Simulation summary

We ran LAK on r²SCAN geometries on an O atom (bonded to 2 In, 1 Ga and 1 Zn; 3.78 Å from the defect) at interstitial H (charge -1; as a hydroxyl; nearest metals Zn at 2.4 Å, Zn at 2.4 Å, Zn at 2.5 Å, Zn at 2.5 Å and Ga at 2.6 Å) in low-density non-crystalline InGaZnO$_4$ (mass density 4.75 g/cm³) (remark: such values missed their lab check; a learned potential made the glass; it may ionize in a larger cell; metals trap two of the electrons, and in HSE06 such forms are almost never as stable as charge +1; the sign means little, as η is near 1) and found that its oxygen-17 quadrupolar coupling C_Q is 3.67 MHz.